DFT results

Within LAK on r2SCAN geometries, an O atom (bonded to 3 In and 1 Zn at 1.93 to 2.28 Å) (the lower in coupling of 2 such) in amorphous 5:1:3 indium-gallium-zinc oxide (pristine, quenched model 1) (remark: such values missed their lab check; a learned potential made the glass) is found to have a nuclear quadrupole coupling constant C_Q of ¹⁷O of 1.20 MHz.
Within r²SCAN, an O atom (bonded to 2 In and 1 Ga; 3.15 Å from the defect) at interstitial H (charge -1; as H on metal; nearest metals In at 1.9 Å, In at 2.3 Å, Ga at 3.2 Å, In at 3.2 Å and In at 3.3 Å) in low-density amorphous structure of InGaZnO4 at 5.53 grams per cubic centimetre (remark: such values missed their lab check; a learned potential made the glass; usually not the lowest form at this charge) is found to have a nuclear quadrupole coupling constant C_Q of ¹⁷O of 4.72 MHz and an EFG tensor asymmetry of 0.56.
Within HSE06 on r2SCAN geometries, an O atom (bonded to 4 In; 3.49 Å from the defect) at interstitial H (charge +1; as a hydroxyl; nearest metals Zn at 2.4 Å, In at 2.6 Å, Ga at 2.6 Å, In at 2.7 Å and In at 2.8 Å) in amorphous 10:1:1 indium-gallium-zinc oxide (remark: such values missed their lab check; a learned potential made the glass) is found to have a nuclear quadrupole coupling constant C_Q of ¹⁷O of 2.49 MHz.
An O atom (bonded to 2 In and 2 Zn; 3.61 Å from the defect) at interstitial H (charge -1; as H on metal; nearest metals Zn at 1.6 Å, In at 2.1 Å, In at 2.9 Å, In at 3.0 Å and In at 3.1 Å) in amorphous 4:2:3 indium-gallium-zinc oxide was studied in r²SCAN (remark: such values missed their lab check; a learned potential made the glass; usually not the lowest form at this charge), where its nuclear quadrupole coupling constant C_Q of ¹⁷O equals 2.86 MHz and its EFG tensor asymmetry equals 0.78.